Computed values

Q: What does optB88-vdW//rev-vdW-DF2 give for the reaction Cu(Me-amd)* → Cu(CH3NC(CH3)NCH2)* + H* on Cu(111) (Me-amd: N,N'-dimethylacetamidinate) (remark: the same calculation in rev-vdW-DF2 missed its lab check)?
A: The E$_{TS}$ − E$_{IS}$, with the adsorbed reactant as initial state is 1.06 eV and the apparent activation energy relative to the gas-phase reactant is -2.03 eV.

Task: estimate the PBE0-D3(BJ)/SMD//B3LYP-D4 result for Cl⁻-induced cleavage of the Ge–O bond in a Ge(OH)$_{3}$-OSiH$_{3}$ cluster representing the oxide of SiGe in water (3 additional explicit H₂O, etchant at 1 mol L⁻¹, associative reaction path) (remark: this method missed its lab check; the change with temperature is unreliable).
Answer: log10 k (Eyring, per bond, k in s⁻¹, 80 °C, 1 M etchant) -0.1

Task: estimate the r2SCAN+rVV10 result for single W adatom on a free-standing pristine 1T-TiS$_{2}$ monolayer (remark: not checked against measurements; a trap on the path costs more to leave; assumes that the spin changes freely).
Answer: penetration barrier through the sheet from the landing site 0.77 eV

Q: What does scalar-relativistic LDA give for an isolated neutral Sr–Lu atom pair (lowest electronic state found, relative to the separated-atom limit) (remark: not checked against measurements)?
A: The E$_{int}$ at R = 2.4 Å is 0.986 eV, the E$_{int}$ at R = 2.6 Å is 0.246 eV, the E$_{int}$ at R = 2.8 Å is -0.205 eV and the E$_{int}$ at R = 3 Å is -0.409 eV.

Task: estimate the rev-vdW-DF2 result for the formation of CH$_{3}$C(O)CHC(CH$_{2}$)O* and H* from acac* on the Ru(0001) slab (acac: acetylacetonate).
Answer: d(C–H) at the transition state for the bond being cleaved 1.43 Å, magnitude of the imaginary vibrational wavenumber at the saddle point, slab kept rigid 772 cm⁻¹, net QTAIM charge on the adsorbate in the transition state -0.86 e and ZPE correction to the forward barrier -0.16 eV

Q: What does PBEsol ΔSCF on r2SCAN+rVV10 geometries give for a C atom (in C8H18MoN2; bonded to N and 3 C; one of 2 alike) of the adsorbed product of the step O-Mo(NtBu)2(NMe2)* + H → O-Mo(NtBu)2* + HNMe2 (earlier: Mo(NtBu)2(NMe2)2 binds at O-H and loses NMe2 as HNMe2) on SiO$_{2}$(101) (α-cristobalite, single SiOH: 4.9 nm⁻²) (coverage = 0.61/nm2) (remark: not checked against measurements; the product may have lower forms)?
A: The core-level C 1s binding-energy shift (relative to C bonded to N and 3 C in gaseous Mo(NtBu)2(NMe2)2) is 0.12 eV.

Task: estimate the RPBE + a wind-force scattering model result for the hop of a host Al atom into an adjacent Al vacancy in Al2 Ca1 in No. 227 (migration path of 2.82 Å, initial-to-final site vector (0, 0.25, 0.25) in crystal coordinates) (remark: the same calculation in r2SCAN missed its lab check).
Answer: electron-wind coefficient K = Z*$_{wind}$ ρ for current along the jump (negative for a push along the electron flow) -307 μΩ cm

Q: What does r2SCAN ΔSCF on r2SCAN+rVV10 geometries give for a Ru atom (in C8H10O2Ru; bonded to 6 C, and to Rh of the surface) of the adsorbed product of the step Ru(dmbd)(CO)3 → Ru(dmbd)(CO)2* + CO* (dmbd = 2,3-dimethylbutadiene) on bare (111)-oriented rhodium surface (coverage = 1.01/nm2) (remark: its lab check passed, but had no case like this; its calibration, in a metal, may not carry over; the product may have lower forms; less sure for a transition metal in a compound)?
A: The Ru 3d5/2 core-electron binding energy (CEBE) from E$_{F}$ on a scale anchored to one measured line is 280.12 eV.